orthorhombic CsRbAgBr3 (Cmcm, #63); HSEsol; calculated band gap 3.89 eV
orthorhombic CoIn2 (Fddd, #70); r2SCAN; crystal density 8.64 g/cc; energy above the lowest-energy combination of other phases 54 meV per atom; cohesive energy (E_coh) 3.13 eV atom⁻¹; DOS at E_F 0.50 per eV per atom [experiment: density 8.68 g/cm³ (CuMg2 type)]
ScTiZn2 (Fm-3m); PBE; crystal density 5.40 g/cc; energy above the lowest-energy combination of other phases 51 meV per atom; cohesive energy (E_coh) 3.15 eV atom⁻¹; DOS at E_F 0.91 per eV per atom
monoclinic ZrTiN2Cl2 (P21/m, #11); G0W0 with the Wannier-Mott model (from r²SCAN) (remark: with the binding by the Wannier-Mott model); calculated optical gap E_opt from G_0W_0 plus the Bethe-Salpeter equation 2.19 eV